Calculated properties

When the Zr(Ti) defect (site 1 of 2) in HfTi2SiC4 (space group P3m1) (1 in every 8 substituted) is calculated with TM, the calculated maximum gap around the Fermi energy is 0.795 eV and the calculated highest occupied to lowest unoccupied eigenvalue gap is 0.795 eV.
We ran PBEsol on the Se(Cl) defect in LiAgCl2 (space group I-42d) (1 in every 16 substituted) and found that its calculated maximum gap around the Fermi energy is 1.733 eV and its calculated highest occupied to lowest unoccupied eigenvalue gap is 0.165 eV.